formula & space group & case & functional & remark & result \\
\hline
Ga7AlAs8 & F-43m & As 3d5/2 core level & hybrid DFT (HSE06) & - & electron binding energy with the valence band edge E$_{v}$ taken as zero 39.99 eV \\
K3BP2 & C2/c & holes & HSE06 with spin–orbit coupling & - & S (600 K, doping 1e+18 cm⁻³) 695 μV/K; S (600 K, doping 1e+19 cm⁻³) 497 μV/K; S (600 K, doping 1e+20 cm⁻³) 304 μV/K; S (600 K, doping 1e+21 cm⁻³) 133 μV/K \\
Ag$_{2}$BaGeS$_{2}$Se$_{2}$ & C2 & conduction electrons & HSE06 with spin–orbit coupling & - & S (600 K, doping 1e+18 cm⁻³) -495 μV/K; S (600 K, doping 1e+19 cm⁻³) -302 μV/K; S (600 K, doping 1e+20 cm⁻³) -135 μV/K; S (600 K, doping 1e+21 cm⁻³) -57 μV/K \\
AlFO$_{4}$Se & C2/c & - & DFT (r2SCAN) & - & average Al vibrational frequency ω$_{av}$ 415 cm⁻¹; average Se vibrational frequency ω$_{av}$ 359 cm⁻¹; average O vibrational frequency ω$_{av}$ 490 cm⁻¹; average F vibrational frequency ω$_{av}$ 363 cm⁻¹ \\
O$_{2}$S$_{3}$Sb$_{2}$Sr$_{2}$ & C2/m & - & DFT (r2SCAN) & has imaginary modes & lowest phonon frequency ω$_{min}$ (imaginary shown as negative) -99 cm⁻¹; highest lattice vibrational frequency 660 cm⁻¹; highest zone-center longitudinal optical phonon frequency 660 cm⁻¹ \\
zincite (OZn) & - & positive charge carriers (holes) & r2SCAN with spin–orbit coupling & The undoped crystal's own electrons and holes change the coefficient by 10 μV/K or more up to 10¹⁸ per cm³ at 900 K, and the second set's often at heavier doping and lower temperature too. Those values hang on the gap, and on giving electrons and holes the same relaxation time. r2SCAN usually makes a gap too narrow. HSE06 gives these bands a gap of 2.52 eV & S (300 K, doping 1e+18 cm⁻³) 626 μV/K; S (300 K, doping 1e+19 cm⁻³) 430 μV/K; S (300 K, doping 1e+20 cm⁻³) 243 μV/K; S (300 K, doping 1e+21 cm⁻³) 98 μV/K \\
monoclinic LiYO2 & P21/c & holes & HSE06 with spin–orbit coupling & - & S (300 K, doping 1e+18 cm⁻³) 733 μV/K; S (300 K, doping 1e+19 cm⁻³) 535 μV/K; S (300 K, doping 1e+20 cm⁻³) 342 μV/K; S (300 K, doping 1e+21 cm⁻³) 167 μV/K \\
HfN$_{8}$Ti$_{7}$ & Fm-3m & - & DFT (r2SCAN) & - & pressure shift rate of the highest-frequency vibrational mode 3.3 cm-1/GPa; γ$_{i}$ of the highest-frequency mode 1.42; minimum phonon Gruneisen parameter with a low-frequency cutoff of 50 cm-1 1.14; K 290 GPa \\
BaO$_{5}$Y$_{2}$Zn & Pnma & conduction electrons & r2SCAN with spin–orbit coupling & - & peak thermoelectric power factor per relaxation time at 300 K 7.8 ×10¹⁰ W/(m K² s); peak thermoelectric power factor per relaxation time at 600 K 17 ×10¹⁰ W/(m K² s); peak thermoelectric power factor per relaxation time at 900 K 23 ×10¹⁰ W/(m K² s) \\
Cl$_{3}$Sc & R-3 & conduction electrons & HSE06 with spin–orbit coupling & - & peak thermoelectric power factor per relaxation time at 300 K 27 ×10¹⁰ W/(m K² s); peak thermoelectric power factor per relaxation time at 600 K 31 ×10¹⁰ W/(m K² s); peak thermoelectric power factor per relaxation time at 900 K 29 ×10¹⁰ W/(m K² s) \\
CaMoO3 & P21/c & - & r2SCAN+U & - & magnetization M 0.00 Bohr magnetons per atom \\
CaFe2O4-type O$_{4}$Sc$_{2}$Sr & - & at a temperature of 300 K & DFT (r2SCAN) & - & single-grain lattice thermal conductivity κ$_{l}$ (a axis, 100 nm grain) 3.4 W/m·K; b-axis lattice thermal conductivity of a single 100 nm grain 8.8 W/m·K; single-grain lattice thermal conductivity κ$_{l}$ (c axis, 100 nm grain) 3.1 W/m·K \\
Ba2AlSbO6 & Fm-3m & - & DFT (r2SCAN) & - & slope of the VB edge energy vs. temperature at T = 300 K in a fixed cell 0.26 meV/K; fixed-lattice zero-point renormalisation of the valence band edge 237 meV; VBM renormalization at 300 K without thermal expansion 274 meV \\
Nb$_{4}$RuTa$_{4}$ & I4/mmm & - & DFT (r2SCAN) & - & plasma frequency 5.6 eV; root-mean-square Fermi velocity 0.46 ×10⁶ m/s; N(E$_{F}$) for both spins 1.00 per eV per atom; electron-phonon coupling parameter λ$_{ep}$ 0.79; electron–phonon transport coupling constant λ$_{tr}$ 0.71; phonon energy at which the cumulative transport electron-phonon coupling reaches half its total 18 meV \\
Bi$_{4}$La$_{3}$Pt$_{3}$ & I-43d & - & r2SCAN+rVV10 & - & one-dimensional r.m.s. amplitude of vibration of lanthanum atoms at 0 K 0.038 Å; one-dimensional r.m.s. amplitude of vibration of platinum atoms at 0 K 0.037 Å; one-dimensional r.m.s. amplitude of vibration of bismuth atoms at 0 K 0.034 Å \\
CrO$_{6}$ScV$_{2}$ & P1 & - & r2SCAN+U & - & one-dimensional r.m.s. amplitude of vibration of scandium atoms at 0 K 0.040 Å; one-dimensional r.m.s. amplitude of vibration of chromium atoms at 0 K 0.036 Å; one-dimensional r.m.s. amplitude of vibration of vanadium atoms at 0 K 0.037 Å; one-dimensional r.m.s. amplitude of vibration of oxygen atoms at 0 K 0.052 Å \\
WMoS4 & Cmm2 & holes & r2SCAN with spin–orbit coupling & The undoped crystal's own electrons and holes change the coefficient by 10 μV/K or more up to 10¹⁸ per cm³ at 900 K, and the second set's often at heavier doping and lower temperature too. Those values hang on the gap, and on giving electrons and holes the same relaxation time. r2SCAN usually makes a gap too narrow. HSE06 gives these bands a gap of 1.49 eV & S (900 K, doping 1e+18 cm⁻³) 549 μV/K; S (900 K, doping 1e+19 cm⁻³) 406 μV/K; S (900 K, doping 1e+20 cm⁻³) 217 μV/K; S (900 K, doping 1e+21 cm⁻³) 85 μV/K \\
IKNiO$_{6}$ & P312 & - & r2SCAN with spin–orbit coupling & The holes are so heavy that they may hop rather than move in bands, which the calculation assumes & n$_{i}$ at 900 K 3.9e+16 cm^-3 \\
BaMoO$_{8}$P$_{2}$ & P-1 & - & r2SCAN+U & - & % change in a per 1% change in cell volume 0.42; per cent change in b-axis length for a unit-cell volume change of 1 per cent 0.46; percent c-axis strain at 1% volumetric strain 0.35 \\
NdGa3(BO3)4 & R32 & at 600 K & DFT (r2SCAN) & - & 100 × F$_{cubic}$/F$_{harmonic}$ at classical thermal displacements 18; percent 4-phonon contribution to τ⁻¹ of heat-carrying phonons 26; off-diagonal contribution to lattice thermal conductivity in percent 30 \\
CrMnO$_{6}$Sn & P4$_{2}$nm & at a temperature of 300 K & r2SCAN+U & - & frequency at which the normalised accumulated lattice thermal conductivity for 100 nm crystallites reaches 50% 122 cm⁻¹; frequency at which the normalised accumulated lattice thermal conductivity for 100 nm crystallites reaches 90% 290 cm⁻¹ \\
As$_{2}$MnS$_{4}$ & C2/m & - & r2SCAN+rVV10 & - & heat capacity per unit mass at constant volume and 298 K 0.483 J/(g K) \\
Bi$_{2}$O$_{4}$Zn & C2/m & - & DFT (r2SCAN) & - & electron polaron coupling constant α 2.52; polaron binding energy E$_{pol}$ (electron) 109 meV; electron polaron effective mass 0.93 m_e; hole Fröhlich parameter α$_{h}$ 3.51; binding energy E$_{pol}$ of a hole polaron 150 meV; polaron mass for holes 2.3 m_e \\
ScZrBi & P4/nmm & - & DFT (r2SCAN) & - & resistivity at 300 K with current parallel to a 40 μΩ-cm; electrical resistivity along the c axis at 300 K 160 μΩ-cm \\